Relaxed structures from a DFT study of these cases:
- a Si dangling bond (backed by three O) with added O near the interface of SiO2 on Si0.75Ge0.25(001) strained to Si
- a Si dangling bond (backed by three O) near the interface of SiO2 on Si0.75Ge0.25(001) strained to Si

They can include metastable forms and reference structures, such as a clean host or a free molecule. Learned potentials proposed many of the starting structures, and made any amorphous part.

A periodic cell (Ge20H5O70Si113, net moment 1 μB), relaxed in r2SCAN:
208
Lattice="10.8886 0 0 0 10.8886 0 0.5327 0.1803 30.2467" pbc="T T T"
O 8.329 2.703 0.245
O 2.812 8.193 0.164
Si 4.405 4.126 0.624
Si 1.648 7.101 0.574
Si 3.932 9.323 0.607
Si 1.27 1.262 0.684
Si 7.245 1.557 0.731
Si 7.447 7.374 0.742
Si 9.129 9.112 0.726
Si 9.455 3.771 0.806
Si 2.811 5.421 1.846
Si 8.326 5.52 1.948
Si 5.578 8.203 1.93
Si 2.821 0.039 1.96
Si 5.684 2.77 2.042
Si 0.087 8.211 1.954
Si 8.285 10.852 2.094
Si 0.055 2.604 2.165
Si 4.201 6.781 3.247
Si 4.213 1.404 3.308
Si 1.5 4.072 3.306
Si 1.468 9.554 3.327
Si 7.004 4.148 3.378
Si 9.698 6.807 3.358
Si 6.847 9.55 3.396
Si 9.611 1.285 3.503
Si 2.875 2.76 4.705
Ge 5.536 5.45 4.733
Si 2.868 8.175 4.654
Si 8.294 8.186 4.705
Si 8.31 2.76 4.78
Ge 0.138 5.413 4.752
Ge 0.121 10.821 4.834
Ge 5.504 10.914 4.782
Ge 1.516 1.395 6.141
Si 4.193 4.081 6.143
Ge 1.532 6.833 6.122
Ge 6.942 6.84 6.138
Si 4.153 9.505 6.134
Ge 6.928 1.409 6.167
Si 9.663 4.064 6.173
Si 9.608 9.479 6.181
Si 5.547 2.76 7.549
Si 2.869 5.447 7.539
Si 8.302 5.432 7.524
Si 5.541 8.196 7.528
Si 11.004 8.155 7.532
Si 2.842 10.876 7.533
Si 8.29 10.887 7.546
Si 11.014 2.727 7.558
Si 4.182 1.385 8.869
Si 9.636 1.372 8.914
Si 1.514 4.071 8.891
Si 6.947 4.085 8.898
Si 4.202 6.832 8.908
Si 9.649 6.794 8.88
Si 1.476 9.516 8.887
Si 6.914 9.536 8.893
Si 8.292 8.164 10.226
Si 2.88 2.741 10.278
Si 8.297 2.748 10.298
Ge 5.571 5.442 10.297
Ge 11.003 5.406 10.276
Si 2.847 8.201 10.281
Ge 5.522 10.913 10.273
Ge 10.993 10.862 10.301
Ge 1.531 1.373 11.684
Ge 6.886 1.419 11.707
Si 4.217 4.071 11.699
Si 9.654 4.067 11.708
Ge 1.511 6.794 11.68
Ge 6.974 6.834 11.703
Si 9.593 9.475 11.65
Si 4.163 9.569 11.686
Si 10.933 8.106 13.017
Si 5.553 8.24 13.007
Si 8.219 10.825 12.994
Si 11.036 2.721 13.058
Si 2.909 5.434 13.079
Si 8.333 5.434 13.106
Si 2.856 10.907 13.143
Si 5.534 2.786 13.173
Si 9.6 1.291 14.256
Si 1.418 9.433 14.323
Si 1.552 4.059 14.418
Si 4.267 6.888 14.381
Si 6.877 9.531 14.44
Si 6.974 4.14 14.515
Si 9.644 6.803 14.51
Si 4.181 1.421 14.57
Si 10.894 10.757 15.594
Si 8.373 2.655 15.712
Si 2.804 8.162 15.709
Ge 11.088 5.413 15.829
Si 8.268 8.223 15.816
Ge 5.771 5.751 15.857
Ge 5.575 10.919 15.919
Si 3.022 2.976 15.958
O 1.068 0.907 16.288
Si 10.075 3.619 16.996
Si 4.208 4.607 17.094
Si 1.812 6.581 17.134
Si 3.953 9.613 17.109
Si 9.419 9.762 17.108
Si 7.295 1.168 17.166
Si 0.807 2.004 17.458
O 2.315 2.625 17.453
Ge 6.94 7.19 17.519
O 3.025 5.61 17.653
O 8.366 10.91 17.653
H 3.014 10.543 17.794
O 5.021 3.984 18.354
H 9.639 3.993 18.352
O 1.104 7.229 18.443
O 9.994 8.973 18.421
O 6.803 2.023 18.461
Si 5.338 8.576 18.635
O 11.195 1.191 18.759
Si 6.321 3.42 19.127
O 7.549 4.489 19.147
O 9.596 6.429 19.191
Si 10.636 7.687 19.189
Si 8.017 6.036 19.401
O 5.928 9.879 19.456
O 4.769 7.538 19.773
Si 10.929 1.25 20.359
O 5.847 3.135 20.622
O 9.34 1.2 20.724
O 11.047 8.16 20.671
O 0.685 2.638 20.842
O 4.655 0.817 21.018
O 7.755 6.34 20.98
Si 5.642 10.432 20.967
O 0.711 10.795 20.98
O 3.262 2.998 21.247
Si 4.569 7.681 21.39
Si 4.715 2.368 21.486
O 1.587 4.99 21.638
Si 10.948 9.458 21.641
O 7.05 10.911 21.565
O 3.047 7.272 21.726
Si 1.776 3.369 21.785
O 4.938 9.215 21.778
Si 8.603 0.275 21.852
O 9.363 9.736 21.873
O 5.538 6.692 22.209
Si 7.033 6.129 22.43
Si 2.332 6.087 22.573
O 7.006 4.567 22.876
O 5.218 2.554 23.01
O 0.801 9.177 23.027
O 8.738 0.997 23.28
O 1.469 2.813 23.262
O 3.481 5.249 23.348
O 7.732 6.989 23.605
O 1.357 6.717 23.679
Si 6.215 3.523 23.848
H 1.997 3.071 24.023
Si 0.702 8.096 24.231
O 10.046 7.758 24.504
Si 8.08 1.213 24.735
O 7.213 2.58 24.694
O 5.36 4.399 24.904
Si 3.918 5.12 24.892
Si 8.607 7.245 24.949
O 7.174 10.803 25.119
O 2.774 4.16 25.532
O 1.392 8.636 25.548
O 4.009 6.565 25.583
O 9.297 1.427 25.775
O 8.721 5.83 25.755
O 7.973 8.393 25.909
O 5.449 8.788 25.906
Si 6.859 9.557 26.121
O 2.889 10.857 26.13
O 0.726 2.719 26.365
Si 4.502 7.688 26.649
Si 2.194 9.563 26.65
Si 2.014 3.568 26.825
Si 10.147 2.24 26.873
O 9.337 3.615 27.23
Si 8.942 5.192 27.225
O 3.243 8.434 27.302
O 6.887 10.2 27.622
O 3.055 2.664 27.653
O 5.234 4.184 27.665
O 1.588 4.829 27.749
O 5.378 6.865 27.77
O 1.055 9.894 27.813
O 5.369 1.498 27.986
O 10.128 6.043 27.966
O 10.361 1.213 28.118
O 7.568 5.359 28.056
Si 4.527 2.843 28.257
Si 5.986 5.475 28.317
Si 6.128 0.254 28.686
Si 0.564 5.544 28.755
Si 11.021 10.762 28.776
O 9.87 9.782 29.414
O 1.366 6.733 29.51
O 5.094 10.222 29.537
H 7.694 7.319 29.557
O 7.214 0.925 29.69
O 10.943 4.451 29.838
O 4.408 3.128 29.861
O 5.751 5.391 29.939
H 2.333 2.389 29.953
O 0.926 0.327 30.127

A periodic cell (Ge20H5O70Si113, charge -1), relaxed in r2SCAN:
208
Lattice="10.8886 0 0 0 10.8886 0 0.5327 0.1803 30.2467" pbc="T T T"
O 8.354 2.725 0.233
O 2.833 8.199 0.153
Si 4.419 4.12 0.609
Si 1.668 7.107 0.574
Si 3.951 9.324 0.615
Si 1.281 1.249 0.67
Si 7.267 1.586 0.737
Si 7.464 7.368 0.737
Si 9.146 9.109 0.724
Si 9.48 3.777 0.835
Si 2.821 5.413 1.822
Si 0.103 8.207 1.946
Si 5.592 8.196 1.923
Si 2.832 0.038 1.954
Si 5.696 2.779 2.036
Si 8.338 5.522 1.952
Si 8.291 10.854 2.074
Si 0.055 2.57 2.167
Si 4.208 6.772 3.24
Si 4.224 1.406 3.302
Si 1.509 4.056 3.289
Si 1.476 9.553 3.328
Si 7.011 4.154 3.384
Si 9.71 6.809 3.359
Si 6.857 9.548 3.388
Si 9.612 1.265 3.514
Si 2.875 8.168 4.637
Si 2.885 2.759 4.692
Ge 0.147 5.4 4.734
Ge 5.539 5.446 4.727
Si 8.304 8.188 4.694
Si 8.315 2.753 4.768
Ge 0.128 10.812 4.832
Ge 5.511 10.907 4.769
Ge 1.524 1.395 6.134
Si 4.196 4.077 6.141
Ge 1.539 6.827 6.11
Ge 6.948 6.841 6.13
Si 4.156 9.499 6.124
Ge 6.931 1.406 6.161
Si 9.668 4.058 6.164
Si 9.613 9.472 6.182
Si 11.018 2.724 7.545
Si 5.549 2.753 7.536
Si 2.871 5.444 7.526
Si 8.305 5.428 7.507
Si 11.006 8.144 7.517
Si 5.545 8.193 7.515
Si 2.845 10.871 7.518
Si 8.293 10.884 7.534
Si 4.184 1.379 8.86
Si 9.638 1.368 8.905
Si 1.514 4.069 8.883
Si 6.949 4.082 8.886
Si 4.204 6.828 8.897
Si 9.651 6.788 8.871
Si 1.476 9.51 8.873
Si 6.915 9.534 8.885
Si 8.293 8.16 10.211
Si 2.881 2.736 10.261
Si 8.297 2.744 10.281
Ge 5.57 5.435 10.281
Ge 11.002 5.401 10.263
Si 2.846 8.197 10.264
Ge 5.523 10.909 10.262
Ge 10.992 10.854 10.285
Si 9.59 9.47 11.641
Ge 1.528 1.368 11.669
Ge 6.888 1.416 11.698
Si 4.215 4.065 11.688
Si 9.65 4.062 11.695
Ge 1.508 6.793 11.668
Ge 6.972 6.83 11.688
Si 4.159 9.565 11.672
Si 11.031 2.715 13.038
Si 10.929 8.102 13.008
Si 5.547 8.235 12.988
Si 8.218 10.822 12.984
Si 2.905 5.43 13.062
Si 8.328 5.429 13.09
Si 2.852 10.902 13.126
Si 5.532 2.781 13.161
Si 9.601 1.29 14.248
Si 1.411 9.435 14.313
Si 1.543 4.053 14.399
Si 4.262 6.885 14.365
Si 6.865 9.527 14.423
Si 6.97 4.139 14.506
Si 9.635 6.796 14.499
Si 4.176 1.414 14.557
Si 10.886 10.754 15.589
Si 8.368 2.651 15.702
Si 2.797 8.156 15.692
Ge 11.077 5.397 15.814
Ge 5.764 5.75 15.845
Si 8.247 8.213 15.799
Si 3.012 2.971 15.936
Ge 5.563 10.91 15.909
O 1.056 0.881 16.321
Si 10.072 3.603 16.994
Si 4.198 4.601 17.071
Si 1.8 6.572 17.109
Si 3.939 9.603 17.102
Si 9.398 9.753 17.08
Si 7.283 1.165 17.153
O 2.314 2.624 17.436
Si 0.81 1.993 17.479
Ge 6.92 7.194 17.516
O 3.016 5.604 17.632
O 8.355 10.907 17.636
H 2.996 10.538 17.775
O 5.008 3.973 18.33
H 9.626 3.99 18.342
O 1.085 7.219 18.411
O 9.975 8.957 18.381
O 6.793 2.02 18.451
Si 5.319 8.577 18.641
O 0.347 1.215 18.81
Si 6.307 3.419 19.111
O 7.533 4.488 19.13
O 9.577 6.415 19.153
Si 10.616 7.678 19.162
Si 8.003 6.035 19.393
O 5.9 9.893 19.449
O 4.769 7.541 19.789
Si 10.944 1.225 20.411
O 5.829 3.148 20.608
O 11.014 8.143 20.633
O 9.341 1.184 20.728
O 0.678 2.613 20.937
O 4.64 0.837 21.012
O 7.753 6.335 20.974
Si 5.623 10.447 20.962
O 0.694 10.755 21.012
O 3.247 3.04 21.244
Si 4.559 7.691 21.408
Si 4.694 2.391 21.476
O 7.038 10.914 21.553
O 1.538 5.009 21.738
O 3.047 7.261 21.736
Si 10.944 9.392 21.682
Si 8.602 0.243 21.842
Si 1.771 3.391 21.841
O 4.913 9.237 21.775
O 9.345 9.704 21.864
O 5.562 6.739 22.235
Si 7.051 6.149 22.441
Si 2.309 6.131 22.646
O 6.994 4.579 22.869
O 5.207 2.564 23
O 0.814 9.03 22.997
O 8.728 0.972 23.272
O 1.554 2.81 23.328
O 3.498 5.255 23.342
O 7.778 6.973 23.618
Si 6.21 3.529 23.836
O 1.438 6.762 23.819
H 1.985 3.234 24.077
O 10.019 7.993 24.439
Si 0.786 8.157 24.469
Si 8.081 1.211 24.722
O 7.207 2.574 24.673
O 5.358 4.387 24.909
Si 3.932 5.144 24.882
Si 8.686 7.307 24.937
O 7.171 10.81 25.141
O 1.751 9.393 25.166
O 4.074 6.599 25.546
O 2.777 4.216 25.556
O 8.873 5.891 25.747
O 9.3 1.442 25.756
O 7.923 8.365 25.928
O 5.405 8.881 25.992
O 0.829 7.526 26.224
Si 6.87 9.568 26.152
O 0.747 2.716 26.343
Si 4.494 7.704 26.65
Si 1.702 8.796 26.68
Si 10.159 2.249 26.849
Si 2.011 3.592 26.828
O 9.366 3.629 27.21
Si 8.97 5.215 27.209
O 3.184 8.401 27.28
O 3.061 2.631 27.601
O 5.203 4.189 27.643
O 6.936 10.224 27.648
O 1.052 9.875 27.736
O 1.576 4.798 27.798
O 5.344 6.878 27.785
O 7.535 5.363 27.94
O 5.349 1.478 27.962
O 10.389 1.195 28.076
O 10.07 6.011 28.107
Si 4.524 2.839 28.241
Si 5.976 5.476 28.286
Si 6.151 0.271 28.699
Si 11.037 10.74 28.738
Si 0.568 5.557 28.791
O 9.895 9.778 29.406
O 1.391 6.773 29.486
O 5.12 10.229 29.543
H 7.713 7.302 29.552
O 7.217 0.986 29.681
O 4.414 3.121 29.841
O 11.03 4.475 29.925
O 5.781 5.367 29.91
O 1.008 0.306 30.04
H 2.337 2.418 29.975

A periodic cell (Ge20H5O70Si113, net moment 1 μB), relaxed in r2SCAN:
208
Lattice="10.8886 0 0 0 10.8886 0 0.5327 0.1803 30.2467" pbc="T T T"
O 8.359 2.726 0.235
O 2.83 8.205 0.154
Si 1.274 1.244 0.648
Si 4.417 4.12 0.59
Si 1.664 7.11 0.554
Si 3.952 9.329 0.599
Si 7.268 1.587 0.721
Si 7.457 7.363 0.72
Si 9.137 9.107 0.703
Si 9.486 3.783 0.822
Si 2.821 5.416 1.818
Si 2.828 0.042 1.946
Si 8.332 5.523 1.948
Si 0.095 8.21 1.938
Si 5.591 8.196 1.916
Si 5.691 2.779 2.029
Si 8.292 10.852 2.07
Si 0.064 2.573 2.158
Si 4.204 6.776 3.227
Si 4.221 1.407 3.291
Si 1.51 4.06 3.279
Si 9.706 6.811 3.348
Si 1.474 9.555 3.312
Si 7.006 4.154 3.37
Si 6.856 9.549 3.377
Si 9.613 1.272 3.496
Si 2.871 8.17 4.639
Si 2.882 2.76 4.692
Ge 0.146 5.404 4.731
Ge 5.537 5.452 4.725
Si 8.301 8.188 4.695
Si 8.311 2.756 4.768
Ge 0.126 10.814 4.827
Ge 5.509 10.91 4.765
Ge 1.52 1.395 6.126
Si 4.195 4.08 6.132
Ge 1.535 6.826 6.105
Ge 6.945 6.841 6.125
Si 4.156 9.502 6.117
Ge 6.928 1.405 6.154
Si 9.667 4.062 6.156
Si 9.612 9.475 6.174
Si 11.016 2.725 7.548
Si 5.548 2.756 7.539
Si 2.87 5.444 7.53
Si 8.305 5.429 7.511
Si 11.006 8.147 7.521
Si 5.541 8.195 7.519
Si 2.844 10.872 7.522
Si 8.291 10.885 7.538
Si 4.182 1.382 8.857
Si 9.636 1.37 8.903
Si 1.514 4.069 8.881
Si 6.948 4.083 8.885
Si 4.202 6.829 8.896
Si 9.649 6.791 8.87
Si 1.476 9.511 8.873
Si 6.914 9.534 8.883
Si 8.29 8.16 10.219
Si 2.879 2.737 10.27
Si 8.295 2.744 10.29
Ge 5.57 5.438 10.288
Ge 11.002 5.404 10.269
Si 2.844 8.197 10.273
Ge 5.522 10.912 10.268
Ge 10.991 10.856 10.291
Si 9.59 9.472 11.643
Ge 1.527 1.368 11.673
Ge 6.885 1.418 11.701
Si 4.215 4.066 11.691
Si 9.649 4.064 11.697
Ge 1.507 6.792 11.673
Ge 6.971 6.831 11.694
Si 4.158 9.567 11.674
Si 11.03 2.716 13.048
Si 10.927 8.102 13.017
Si 5.546 8.236 12.998
Si 8.216 10.822 12.992
Si 2.905 5.429 13.072
Si 8.328 5.429 13.101
Si 2.851 10.903 13.135
Si 5.532 2.783 13.171
Si 9.597 1.292 14.253
Si 1.412 9.434 14.318
Si 1.543 4.053 14.405
Si 4.261 6.884 14.372
Si 6.866 9.528 14.431
Si 6.97 4.14 14.514
Si 9.635 6.796 14.507
Si 4.176 1.414 14.562
Si 10.887 10.756 15.595
Si 8.369 2.651 15.714
Si 2.797 8.156 15.7
Ge 11.077 5.396 15.825
Si 8.248 8.215 15.808
Si 3.014 2.971 15.946
Ge 5.766 5.754 15.854
Ge 5.562 10.911 15.919
O 1.057 0.892 16.31
Si 10.074 3.602 17.006
Si 4.2 4.602 17.081
Si 1.801 6.573 17.12
Si 3.938 9.603 17.109
Si 9.401 9.754 17.091
Si 7.282 1.166 17.165
O 2.317 2.623 17.441
Si 0.813 1.99 17.486
Ge 6.923 7.195 17.524
O 3.017 5.605 17.635
O 8.355 10.907 17.639
H 2.992 10.541 17.773
O 5.012 3.972 18.334
H 9.628 3.991 18.352
O 1.087 7.222 18.416
O 9.979 8.956 18.386
O 6.793 2.02 18.458
Si 5.32 8.58 18.651
O 0.349 1.198 18.805
Si 6.311 3.42 19.121
O 7.537 4.489 19.125
O 9.579 6.414 19.151
Si 10.618 7.678 19.172
Si 8.008 6.032 19.399
O 5.899 9.899 19.448
O 4.771 7.541 19.792
Si 10.951 1.221 20.412
O 5.835 3.155 20.617
O 11.015 8.142 20.641
O 9.349 1.182 20.726
O 0.689 2.614 20.918
O 4.646 0.842 21.013
O 7.753 6.335 20.974
Si 5.627 10.451 20.966
O 0.703 10.753 21.016
O 3.253 3.044 21.246
Si 4.56 7.694 21.413
Si 4.698 2.394 21.483
O 7.046 10.913 21.549
O 1.54 5.012 21.733
O 3.047 7.264 21.737
Si 10.95 9.394 21.691
Si 8.608 0.246 21.844
Si 1.773 3.393 21.834
O 4.916 9.239 21.775
O 9.353 9.708 21.874
O 5.564 6.742 22.238
Si 7.052 6.151 22.444
Si 2.31 6.131 22.644
O 6.998 4.582 22.873
O 5.212 2.565 23.007
O 0.822 9.028 23.003
O 8.728 0.983 23.269
O 1.545 2.811 23.318
O 3.503 5.255 23.337
O 7.785 6.979 23.615
Si 6.215 3.532 23.84
O 1.443 6.757 23.824
H 1.984 3.229 24.066
O 10.028 7.991 24.45
Si 0.793 8.153 24.471
Si 8.08 1.214 24.719
O 7.21 2.579 24.683
O 5.361 4.392 24.912
Si 3.934 5.146 24.877
Si 8.69 7.307 24.935
O 7.171 10.81 25.133
O 1.756 9.386 25.173
O 4.072 6.599 25.548
O 2.78 4.216 25.55
O 8.869 5.888 25.743
O 9.297 1.435 25.76
O 7.926 8.364 25.928
O 5.407 8.882 25.986
Si 6.873 9.567 26.14
O 0.839 7.516 26.238
O 0.747 2.713 26.333
Si 4.497 7.706 26.645
Si 1.71 8.788 26.684
Si 10.161 2.247 26.841
Si 2.01 3.59 26.814
O 9.371 3.627 27.213
Si 8.969 5.212 27.201
O 3.192 8.403 27.289
O 3.058 2.628 27.594
O 5.199 4.192 27.642
O 6.939 10.223 27.64
O 1.061 9.868 27.746
O 1.575 4.791 27.793
O 5.351 6.882 27.782
O 7.538 5.356 27.944
O 5.351 1.483 27.958
O 10.397 1.199 28.077
O 10.064 6.013 28.105
Si 4.519 2.84 28.229
Si 5.977 5.478 28.275
Si 6.154 0.272 28.682
Si 11.033 10.737 28.728
Si 0.568 5.562 28.771
O 9.882 9.777 29.391
O 1.393 6.779 29.471
H 7.701 7.294 29.538
O 5.123 10.235 29.537
O 7.22 0.985 29.673
O 4.403 3.12 29.835
H 2.326 2.4 29.94
O 11.036 4.492 29.926
O 5.78 5.369 29.905
O 0.985 0.292 30.055

A periodic cell (Ge20H5O70Si113, charge -1), relaxed in HSE06:
208
Lattice="10.8886 0 0 0 10.8886 0 0.5327 0.1803 30.2467" pbc="T T T"
O 2.837 8.191 0.18
O 8.346 2.725 0.265
Si 4.426 4.131 0.617
Si 1.674 7.099 0.596
Si 3.953 9.318 0.636
Si 1.286 1.242 0.681
Si 9.159 9.113 0.741
Si 7.263 1.581 0.756
Si 7.475 7.372 0.765
Si 9.474 3.774 0.857
Si 2.832 5.416 1.842
Si 5.597 8.195 1.94
Si 2.826 0.026 1.971
Si 5.691 2.778 2.044
Si 8.338 5.52 1.975
Si 0.106 8.202 1.962
Si 8.294 10.852 2.088
Si 0.06 2.566 2.175
Si 4.219 1.404 3.309
Si 1.515 4.052 3.296
Si 4.213 6.774 3.256
Si 1.477 9.545 3.344
Si 7.008 4.149 3.394
Si 9.711 6.808 3.372
Si 6.862 9.547 3.398
Si 9.614 1.266 3.523
Si 2.878 8.166 4.648
Si 2.885 2.756 4.699
Ge 0.152 5.397 4.74
Ge 5.539 5.443 4.738
Si 8.305 8.186 4.701
Si 8.316 2.752 4.773
Ge 0.127 10.809 4.84
Ge 5.51 10.908 4.773
Ge 1.524 1.393 6.14
Si 4.194 4.074 6.148
Ge 1.541 6.823 6.117
Ge 6.949 6.839 6.136
Si 4.157 9.498 6.13
Ge 6.931 1.405 6.165
Si 9.668 4.056 6.168
Si 9.611 9.469 6.188
Si 11.016 2.722 7.547
Si 5.548 2.752 7.538
Si 2.872 5.44 7.531
Si 8.307 5.425 7.508
Si 11.005 8.142 7.519
Si 5.544 8.193 7.518
Si 2.846 10.868 7.52
Si 8.292 10.881 7.536
Si 4.184 1.377 8.858
Si 9.636 1.367 8.903
Si 1.514 4.066 8.883
Si 6.95 4.079 8.884
Si 4.202 6.828 8.896
Si 9.65 6.786 8.869
Si 1.476 9.507 8.87
Si 6.915 9.532 8.884
Si 8.293 8.158 10.205
Si 2.881 2.734 10.255
Si 8.295 2.741 10.277
Ge 5.571 5.434 10.274
Ge 11.001 5.401 10.26
Si 2.844 8.196 10.26
Ge 5.523 10.908 10.259
Ge 10.991 10.851 10.278
Si 9.589 9.467 11.633
Ge 1.528 1.365 11.661
Ge 6.888 1.415 11.697
Si 4.214 4.062 11.678
Si 9.647 4.061 11.687
Ge 1.507 6.792 11.667
Ge 6.97 6.83 11.682
Si 4.154 9.564 11.664
Si 11.029 2.714 13.022
Si 10.926 8.104 13.002
Si 5.541 8.234 12.976
Si 8.22 10.815 12.976
Si 2.907 5.425 13.052
Si 8.326 5.426 13.079
Si 2.851 10.899 13.118
Si 5.527 2.781 13.152
Si 9.605 1.288 14.232
Si 1.411 9.436 14.306
Si 1.541 4.049 14.38
Si 4.259 6.883 14.353
Si 6.861 9.522 14.408
Si 4.17 1.413 14.545
Si 6.966 4.138 14.49
Si 9.627 6.796 14.484
Si 10.881 10.753 15.577
Si 8.366 2.647 15.673
Si 2.796 8.152 15.68
Ge 11.075 5.395 15.787
Ge 5.763 5.751 15.831
Si 8.231 8.203 15.783
Si 3 2.967 15.92
Ge 5.561 10.907 15.891
O 1.038 0.863 16.339
Si 10.065 3.602 16.962
Si 4.191 4.597 17.049
Si 7.283 1.166 17.127
Si 1.795 6.566 17.091
Si 3.942 9.598 17.087
Si 9.384 9.744 17.052
O 2.301 2.624 17.413
Si 0.798 1.997 17.473
Ge 6.915 7.187 17.513
O 3.01 5.599 17.607
O 8.353 10.906 17.603
H 3 10.534 17.754
O 5.011 3.974 18.302
H 9.603 4.006 18.299
O 9.969 8.943 18.343
O 6.796 2.031 18.416
O 1.072 7.209 18.387
Si 5.312 8.577 18.636
O 0.34 1.255 18.822
Si 6.302 3.418 19.09
O 7.526 4.488 19.128
Si 10.612 7.681 19.142
O 9.572 6.42 19.155
Si 8.003 6.03 19.395
O 5.888 9.891 19.442
O 4.763 7.547 19.784
Si 10.94 1.243 20.42
O 5.811 3.137 20.579
O 11.021 8.169 20.6
O 9.341 1.198 20.742
O 4.637 0.83 21.009
O 0.673 2.624 20.958
O 7.758 6.323 20.975
Si 5.622 10.444 20.954
O 0.693 10.771 21.008
O 3.241 3.029 21.254
Si 4.564 7.693 21.402
Si 4.69 2.384 21.464
O 7.041 10.909 21.533
O 3.057 7.257 21.735
Si 10.944 9.403 21.664
Si 8.599 0.242 21.837
O 1.547 5.011 21.751
O 4.917 9.236 21.771
O 9.346 9.708 21.84
Si 1.772 3.394 21.855
O 5.573 6.747 22.223
Si 7.054 6.149 22.441
Si 2.314 6.139 22.651
O 6.983 4.583 22.872
O 5.216 2.559 22.98
O 0.801 9.035 22.983
O 8.715 0.947 23.276
O 1.557 2.818 23.341
O 3.497 5.266 23.356
O 7.78 6.965 23.622
Si 6.205 3.523 23.828
O 1.443 6.782 23.811
H 1.976 3.25 24.09
O 10.017 7.993 24.428
Si 0.781 8.171 24.46
Si 8.079 1.212 24.723
O 7.206 2.572 24.658
O 5.341 4.359 24.907
Si 3.931 5.139 24.891
Si 8.687 7.314 24.936
O 1.741 9.418 25.148
O 7.169 10.824 25.168
O 2.767 4.229 25.569
O 4.096 6.589 25.555
O 9.305 1.462 25.742
O 8.874 5.907 25.758
O 7.93 8.381 25.92
O 5.416 8.873 26.003
O 0.831 7.554 26.199
Si 6.873 9.573 26.164
O 0.752 2.717 26.366
Si 4.499 7.701 26.655
Si 1.704 8.819 26.658
Si 10.158 2.253 26.848
Si 2.016 3.595 26.843
O 9.365 3.635 27.206
Si 8.977 5.222 27.213
O 3.182 8.408 27.255
O 3.078 2.642 27.604
O 5.235 4.182 27.656
O 1.053 9.881 27.728
O 6.925 10.221 27.664
O 1.581 4.788 27.825
O 5.337 6.872 27.795
O 5.347 1.477 27.995
O 7.547 5.381 27.951
O 10.374 1.184 28.064
O 10.087 6.005 28.107
Si 4.535 2.846 28.255
Si 5.987 5.479 28.296
Si 6.15 0.266 28.721
Si 11.039 10.743 28.734
Si 0.57 5.546 28.813
O 9.915 9.778 29.424
O 1.395 6.751 29.519
H 7.727 7.298 29.583
O 5.125 10.227 29.571
O 7.216 0.978 29.703
O 4.407 3.145 29.848
O 11.012 4.471 29.941
O 5.791 5.371 29.918
O 1.016 0.327 30.023
H 2.378 2.411 30.011
